Calculated properties

vdW-DF-C09 predicts that Ti6CON in P4_2nm, #102 has a density of states within about 0.4 eV of the Fermi level of 0.529 states/eV per atom.

r²SCAN predicts that the point defect Au_{Pd} in SrPd4Al8 in C2/m, #12 (1 in 8) has a substitution energy of 0.88 eV.

optB88-vdW predicts that Mg substituting for In in Ca2Zn4InGa3 in P-4m2 (1 in 4) (remark: doubtful: it includes the strain energy of another functional's geometry) has a substitution energy of -0.13 eV.

r²SCAN predicts that the point defect S_{Cl} in Cs2TaClBr5 in I4mm, #107 (1 in 4) has a lattice constant a of 7.626 Å, a lattice constant c of 10.84 Å, a mean distance from the doped site to its nearest neighbour of 2.196 Å and a change in volume per atom of 0.341 %.

DFT-LDA predicts that Ir3Zn7(100) in C2/m, #12 (13.3 Å film) has a work function of 4.33 eV.

DFT-LDA gives the point defect V_{In}× (site 2 of 3) in In3NAsSb in Cm, #8 (36-atom cell) a density of states within about 0.4 eV of the Fermi level of 0.192 states/eV per atom.

MACE-MPA-0+D3(BJ) (machine-learned potential) gives AgZnAsO4 in I-4 a lowest optical phonon at the zone centre (negative if imaginary) of 56.28 cm⁻¹.

HISS predicts that Ti2Te in I4/mmm has a computed band gap of 0.00 eV.

r²SCAN gives a film with its surfaces parallel to the (100) planes of YMnFeGe2 (about 8 Å thick, with Re for the outermost Mn) (remark: doubtful) a work function of 4.27 eV.

HSEsol predicts that the point defect Hg_{Li} in lithium hexafluoroantimonate(V) in R-3, #148 (1 in 4) has a computed widest gap near the Fermi level of 4.259 eV, a computed gap between filled and empty levels of 0.983 eV, a net spin moment of the cell of 1 μB and a largest spin moment on one atom of 0.392 μB.

SCAN predicts that Ba2SrS3(10-10) in P-3m1, #164 (15.2 Å film) has an ionization energy of 3.83 eV.

r2SCAN+D3(BJ) gives the (110) surface of Ti4Nb3 in I4/mmm (6.9 Å film) a density of states within about 0.2 eV of the Fermi level of 1.686 states/eV per atom.

rev-vdW-DF2 predicts that Co3Ni(111) in Pm-3m, #221 (4.0 Å film) (remark: doubtful: it includes the strain energy of another functional's geometry) has a surface energy of 2.39 J/m².

GGA-PBEsol predicts that SrMnTeO6 in P312, #149 has a computed band gap of 1.13 eV.

r²SCAN predicts that Ti3FeRh2(110) in P4/mmm, #123 (6.2 Å film) has a work function of 4.44 eV.

r²SCAN predicts that FeCo4Ni4 in I4/mmm, #139 has a computed band gap of 0.00 eV.